Computed values

We ran r²SCAN on the (100) surface of Ba2Sr2CaTi5O15 [Amm2] and found that its surface energy σ is 1.07 J/m2.
When CuIn3P2Se2(0 0 1) surface [P-4m2, #115] is calculated with r2SCAN+rVV10, the surface energy σ is 0.38 J/m2.
We ran r²SCAN on ordered Hf0.25Zr0.75O2(1 0 2) surface [I-42m, #121] and found that its surface energy σ is 1.81 J/m2.
We ran r2SCAN+rVV10 on the (010) surface of Cu2SiTe2Se [Cmc21] and found that its surface energy σ is 0.41 J/m2.
We ran r²SCAN on the (10-11) surface of NaCaNdF6 [P3] and found that its surface energy σ is 0.74 J/m2.
We ran r²SCAN on the (11-2) surface of U2NiGe2 [C2/m] and found that its surface energy σ is 1.37 J/m2.
We ran r²SCAN on Hf6O(11-26) surface [R-3, #148] and found that its surface energy σ is 2.14 J/m2.
When the (211) surface of RhSbSe [P213] is calculated with r2SCAN+rVV10 (remark: may be polar), the surface energy σ is 1.51 J/m2.
When SrPd3O6(0 2 1) surface [Cmmm, #65] is calculated with r²SCAN, the surface energy σ is 0.84 J/m2.
When the (110) surface of Sc4MgZn5 [P4/mmm] is calculated with r²SCAN, the surface energy σ is 1.31 J/m2.
We ran r2SCAN+rVV10 on the (001) surface of Al2Si4O10(O2) [P-1] and found that its surface energy σ is 0.13 J/m2.
When Cu6Ag(0 1 5) surface [Immm, #71] is calculated with r²SCAN, the surface energy σ is 1.52 J/m2.
When Nb2WSi2(1 1 1) surface [P4/mbm, #127] is calculated with r²SCAN, the surface energy σ is 2.23 J/m2.
When CdGaSbS(01-15) surface [R3m, #160] is calculated with r2SCAN+rVV10 (remark: may be polar), the surface energy σ is 0.77 J/m2.
We ran r²SCAN on ZnSnF4(-1 1 3) surface [P-1, #2] and found that its surface energy σ is 0.27 J/m2.
When chalcopyrite AgInTe2(1 0 2) surface is calculated with r²SCAN, the surface energy σ is 0.31 J/m2.
When ullmannite-type BiIrTe(1 0 0) surface is calculated with r²SCAN, the surface energy σ is 0.89 J/m2.
We ran r²SCAN on tetragonal Sr2NiWO6(1 0 1) surface (remark: may be polar) and found that its surface energy σ is 1.69 J/m2.
We ran r2SCAN+rVV10 on CuS2Br6(1 -1 0) surface [P-1, #2] and found that its surface energy σ is 0.17 J/m2.
We ran r²SCAN on the (001) surface of HfZr4C4 [I4/m] and found that its surface energy σ is 1.73 J/m2.
We ran r²SCAN on YRu3B2(21-30) surface [P6/mmm, #191] and found that its surface energy σ is 2.37 J/m2.
When KYSiS4(0 0 1) surface [P21, #4] is calculated with r²SCAN, the surface energy σ is 0.18 J/m2.
When the (101) surface of Nb5Bi [P42/mmc] is calculated with r²SCAN, the surface energy σ is 1.95 J/m2.
We ran r2SCAN+rVV10 on the (1 1 2) facet of reidite (ZrSiO4) [I41/a, #88] and found that its surface energy σ is 1.70 J/m2.